First-principles data

Calculations on an isolated slab with 6 metal-atom layers built from bulk ferroelectric Pca21 ZrO2 in the (010) orientation (c as the polar axis, uptake of 2 HCl per surface in a 27 Å² cell) with r2SCAN+rVV10 (remark: not checked against measurements) yield a fraction of the bulk polar displacement present at the slab centre, along the bulk polar direction of 110 %, a magnitude of the lateral cation–anion polar displacement at the film's mid-thickness of 0.318 angstrom and an out-of-plane polar displacement of cations relative to anions at the film centre (magnitude) of 0.000 angstrom.